First-principles data

When ZnCd3O8 (R-3) is calculated with PBEsol, the compression modulus is 128 GPa.

When hexagonal CsRbSe4Y2 (P-6m2) is calculated with HSE06, the effective mass of electrons is 0.51 m0.

We ran r2SCAN on orthorhombic CuIrVW (Pmmm) and found that its λ_ep is 0.441 and its average distance an electron travels between collisions at 300 K is 7.075 nm.

We ran PBEsol on rhombohedral Bi2Ga4PSb (R3m) (remark: without LO-TO splitting) and found that its highest-frequency Γ mode without LO–TO splitting is 327 cm-1.

We ran r2SCAN+D3(BJ) on monoclinic O6SSb2 (C2/c) and found that its static ε_r is 12.

In the lab, AlF3 (R-3c) shows a band gap of 11.0 eV (approximate value). We ran PBEsol on cubic AlF3 (Pm-3m) and found that its calculated band-gap energy is 7.6 eV.

We ran r2SCAN on trigonal Cd2HgO6Zn3 (P3m1) and found that its calculated band-gap energy is 0.0 eV.

We ran PBEsol on VCrPt4 (Pmmm) and found that its wavenumber of the lowest-lying optical phonon at the Brillouin zone centre (negative if imaginary) is 73.61 cm-1.

When orthorhombic Au3GeLa4 (Pmm2) is calculated with HSE06, the average DOS within approximately ±0.4 eV of the Fermi level is 0.730 states/eV per atom.

We ran r2SCAN0 on InAlPSb (Pmm2) and found that its calculated band-gap energy is 1.7 eV.

We ran HSE06 on CaAuMgSi2 (I-4m2) and found that its average DOS within approximately ±0.2 eV of the Fermi level is 0.165 states/eV per atom, its modulus of rigidity (Hill average) is 48.18 GPa, its Young's modulus E in the Hill approximation is 119.7 GPa, its C11 is 129.2 GPa, its C12 is 44.53 GPa and its C13 is 48.31 GPa.

We ran RPA@r2SCAN on tetragonal CaF4Sr (P4/mmm) and found that its E_form is -4.2 eV atom⁻¹.